DFT results

- wurtzite AlN in P63mc, S on N's site next to a vacancy of N, charge -1, spin 1/2, about C1 symmetry, nucleus: Al with 3 N at 1.93 to 1.95 Å, 2.91 Å from the atom with the most spin: PBEsol on HSE06 geometries aluminum-27 nuclear quadrupole coupling eQV_zz/h -4.60 MHz, site spin magnetisation (Voronoi-cell integration) 0.137 electrons
- theta-aluminum(III) oxide, Ga-N pair (Ga(Al)–N(O)), charge 0, spin 1/2, on the Al site with 4 O at a mean 1.77 Å and the O site with 3 Al at a mean 1.79 Å, about C1 symmetry, nucleus: Al with 5 O at 1.88 to 2.02 Å and 1 N at 1.90 Å, 1.9 Å from the atom with the most spin: r²SCAN on HSE06 geometries aluminum-27 nuclear quadrupole coupling eQV_zz/h -7.65 MHz, site spin magnetisation (Voronoi-cell integration) -0.004 electrons